[r2SCAN meta-GGA] Sb2(HPO3)3 (P-1): B/G ratio = 1.52, longitudinal elastic wave velocity (vl) = 3.30 km s⁻¹, transverse speed of sound = 1.95 km s⁻¹, mean sound velocity vm = 2.17 km s⁻¹, θD = 266 K, minimum lattice contribution to the thermal conductivity = 0.68 W/mK
[r2SCAN+rVV10] Y6CuSb2 (P-62m) (remark: metallic, and in good metals electrons carry most of the heat): B/G ratio = 1.72, longitudinal elastic wave velocity (vl) = 4.47 km s⁻¹, transverse speed of sound = 2.56 km s⁻¹, mean sound velocity vm = 2.84 km s⁻¹, θD = 282 K, minimum lattice contribution to the thermal conductivity = 0.59 W/mK
[r2SCAN meta-GGA] HfTa3N6 (P2_1/m) (remark: metallic, and in good metals electrons carry most of the heat): B/G ratio = 2.00, longitudinal elastic wave velocity (vl) = 6.38 km s⁻¹, transverse speed of sound = 3.50 km s⁻¹, mean sound velocity vm = 3.90 km s⁻¹, θD = 524 K, minimum lattice contribution to the thermal conductivity = 1.5 W/mK
[r2SCAN meta-GGA] gamma-magnesium orthogermanate: B/G ratio = 1.62, longitudinal elastic wave velocity (vl) = 8.58 km s⁻¹, transverse speed of sound = 4.99 km s⁻¹, mean sound velocity vm = 5.53 km s⁻¹, θD = 764 K, minimum lattice contribution to the thermal conductivity = 2.2 W/mK [experimental value: longitudinal speed of sound 8.54 km/s (spinel, polycrystal), transverse speed of sound 4.9 km/s (spinel, polycrystal)]
[r2SCAN meta-GGA] IrZn13 (C2/m) (remark: metallic, and in good metals electrons carry most of the heat): B/G ratio = 2.30, longitudinal elastic wave velocity (vl) = 4.46 km s⁻¹, transverse speed of sound = 2.34 km s⁻¹, mean sound velocity vm = 2.62 km s⁻¹, θD = 321 K, minimum lattice contribution to the thermal conductivity = 0.86 W/mK
[r2SCAN meta-GGA] Cu2CdO4 (I4_1/a): B/G ratio = 2.65, longitudinal elastic wave velocity (vl) = 5.76 km s⁻¹, transverse speed of sound = 2.89 km s⁻¹, mean sound velocity vm = 3.24 km s⁻¹, θD = 438 K, minimum lattice contribution to the thermal conductivity = 1.3 W/mK
[r2SCAN+U] Ba2Co2ClF7 (P2_1/m): B/G ratio = 2.27, longitudinal elastic wave velocity (vl) = 4.56 km s⁻¹, transverse speed of sound = 2.40 km s⁻¹, mean sound velocity vm = 2.69 km s⁻¹, θD = 318 K, minimum lattice contribution to the thermal conductivity = 0.82 W/mK
[r2SCAN meta-GGA] Hf2ZrPd4P4 (Pm) (remark: metallic, and in good metals electrons carry most of the heat): B/G ratio = 2.22, longitudinal elastic wave velocity (vl) = 5.18 km s⁻¹, transverse speed of sound = 2.75 km s⁻¹, mean sound velocity vm = 3.07 km s⁻¹, θD = 358 K, minimum lattice contribution to the thermal conductivity = 0.91 W/mK
[r2SCAN meta-GGA] Sr3Sn2 (P4_32_12): B/G ratio = 1.75, longitudinal elastic wave velocity (vl) = 3.46 km s⁻¹, transverse speed of sound = 1.97 km s⁻¹, mean sound velocity vm = 2.19 km s⁻¹, θD = 199 K, minimum lattice contribution to the thermal conductivity = 0.38 W/mK
[r2SCAN meta-GGA] Ti2Mo (C2/m) (remark: metallic, and in good metals electrons carry most of the heat): B/G ratio = 2.62, longitudinal elastic wave velocity (vl) = 5.91 km s⁻¹, transverse speed of sound = 2.98 km s⁻¹, mean sound velocity vm = 3.34 km s⁻¹, θD = 392 K, minimum lattice contribution to the thermal conductivity = 1.0 W/mK
[r2SCAN meta-GGA] V2Ni3Ge (P63/mmc) (remark: metallic, and in good metals electrons carry most of the heat): B/G ratio = 1.95, longitudinal elastic wave velocity (vl) = 6.49 km s⁻¹, transverse speed of sound = 3.58 km s⁻¹, mean sound velocity vm = 3.99 km s⁻¹, θD = 517 K, minimum lattice contribution to the thermal conductivity = 1.4 W/mK
[r2SCAN+rVV10] C14H10BrNO2 (Cc): B/G ratio = 2.17, longitudinal elastic wave velocity (vl) = 3.38 km s⁻¹, transverse speed of sound = 1.81 km s⁻¹, mean sound velocity vm = 2.02 km s⁻¹, θD = 273 K, minimum lattice contribution to the thermal conductivity = 0.80 W/mK